Formula	Symmetry	Functional	Mean atomic volume [Å^3/atom]
monoclinic Ba4 Br1 I1 P2	P2/m, #10	DFT-r2SCAN	39.3